DFT results

According to r²SCAN+SOC, hexagonal Sc2TeS (P63/mmc, No. 194) (remark: doubtful: it includes the strain energy of another functional's geometry) has a formation enthalpy of -1.78 eV atom⁻¹.
At the SevenNet-0 (machine-learned potential) level, tetragonal Ta2NaKO6 (P4/mmm, No. 123) shows a formation enthalpy of -2.69 eV atom⁻¹.